ScInAlN3 in P3m1, No. 156, (11-20) face, film 7.8 angstroms in thickness | PBEsol | ionization potential 4.11 eV
InGaAl2P4 in Cm, No. 8, (010) face, film 3.9 angstroms in thickness | LAK | ionization potential 6.11 eV
Cd2PCl in P3m1, No. 156, (11-20) face, film 4.3 angstroms in thickness | HSE06 | ionization potential 6.12 eV
diamond cubic silicon, (111) face, 12.6 Å thick hydrogen-passivated film | LDA | ionization potential 4.69 eV
vanadium tetrafluoride (VF4) in P2_1/c, No. 14, two-dimensional structure, 1-layer | LDA | ionization potential 7.70 eV
Li3PS4 in I-42m, (100) surface, 5.5 Å film | PBEsol0 | ionization potential 6.80 eV
GeSb2Se2Te2 in R3m, No. 160, two-dimensional structure, 1-layer | HSE06 (remark: doubtful: the step to a band edge, which was taken from another method's bands, may not hold here) | ionization potential 5.92 eV
ilmenite cadmium metastannate, (11-20) face, film 11.0 angstroms in thickness | r²SCAN+D3(BJ) | ionization potential 7.05 eV
Cr2I5Cl, two-dimensional structure | revPBE (remark: doubtful) | ionization potential 5.92 eV
AlTaO4 in I41md, (110) surface, 4.6 Å film | PBE | ionization potential 8.01 eV
rutile germanium dioxide, (001) face, film 7.2 angstroms in thickness | PBE0@PBE | ionization potential 8.83 eV
InAlP2 in P-4m2, No. 115, (100) face, film 6.0 angstroms in thickness | HSE06@PBE | ionization potential 5.77 eV
Be3ZnS2Se2 in R3m, No. 160, (11-20) face, film 3.6 angstroms in thickness | PBEsol | ionization potential 6.43 eV
MgHf2O5 in Cmcm, No. 63, (001) face, film 15.5 angstroms in thickness | r²SCAN | ionization potential 5.64 eV
CdZnF4 in Cmmm, No. 65, (100) face, film 13.9 angstroms in thickness | PBE0@PBE | ionization potential 10.41 eV
SnCdSeTe in R3m, (11-20) surface, 8.7 Å film | PBEsol | ionization potential 4.78 eV